Computed values

v2-sregTM gives a (110)-oriented surface of CrRh (space group P4/mmm) (d_slab = 9.2 Å) an electron work function of 4.6 eV. DD-RSH-CAM predicts that ordered BaW0.5Mo0.5O4 (space group I-4) has a calculated largest energy gap near the Fermi level of 7.814 eV and a calculated energy separation between the highest filled and lowest empty states of 7.814 eV. DFT (r2SCAN) predicts that a (10-10)-oriented surface of Ba2Al (space group P-62m) (d_slab = 22.7 Å) has an electron work function of 2.0 eV. hybrid DFT (HSE06) predicts that SrPdTe (space group Fdd2) has a calculated band gap of 0.6 eV. DFT (r2SCAN) predicts that a (110)-oriented surface of Cs2TaBr6 (space group Fm-3m) (d_slab = 3.8 Å) has a ⟨dNN⟩ of 2.804 Å, a film thickness measured between the outermost atomic centers of 3.663 Å and a shortest interatomic distance of 2.575 Å. rMS-RPBEl gives a platinum substitutional on palladium (4-fold site) in BaPd2P2 (space group Cmme) (substitution level 1/12) (remark: doubtful: the cells may differ in a second way, such as a distortion that only some of them made, so their differences needn't come from the stated change) an electronic density of states near the Fermi level (within about 0.4 eV) of 0.429 states/eV per atom. vdW-DF2 gives a (110)-oriented surface of Y5CuIn4 (space group P4/mmm) (d_slab = 9.9 Å) a calculated band gap of 0.0 eV. SevenNet-l3i5 (machine-learned potential) predicts that MgZnGeO4 (space group Imma) has a G_VRH of 75.57 GPa, a Young's modulus (Voigt–Reuss–Hill average) of 196.1 GPa, a maximum zone-centre vibrational frequency of the computational cell of 700.9 cm-1, an alloy formation enthalpy from the Fd-3m parent compounds Mg2GeO4 and Zn2GeO4 of -2.303 meV per atom, a Hill-averaged Poisson ratio of 0.297 and a longitudinal acoustic velocity (polycrystalline average) of 7.196 km/s.